Calculated properties

A sheet of MoO3 (+2.25% biaxial strain in its plane) was studied in DFT-PBEsol, where its calculated energy gap equals 1.98 eV.
Within DFT-PBEsol, Sc2O3 (C2/m) (uniaxially strained by -1.2% along [001]) is found to have a calculated energy gap of 3.78 eV. As measured, unstrained Sc2O3 (Ia-3) has a band gap of 5.7 eV.